DFT results

Calculations on a (0001)-oriented surface of tristrontium tungstate (Sr₃WO₆) [R-3] with r2SCAN+rVV10 yield an E_surf of 1.11 J/m².
Calculations on a (112)-oriented surface of barium samarium iron telluride (BaSm₂FeTe₅) [I4/mcm] with DFT-r2SCAN (remark: perhaps lowered by a distortion) yield an E_surf of 0.59 J/m².
With DFT-r2SCAN, we obtain for a (211)-oriented surface of Ba-Pt-Ga compound BaPtGa [P2₁3] an E_surf of 0.77 J/m².
With DFT-r2SCAN, we obtain for a (110)-oriented surface of ordered Mg₀.₇₅Hg₀.₂₅O [Pmn2₁] an E_surf of 1.18 J/m².